First-principles data

r²SCAN+D3(BJ) predicts that ordered AuBr₀.₅I₀.₅ in No. 113 (under 0.5 GPa) has an atomic volume of 29.1 Å^3/atom.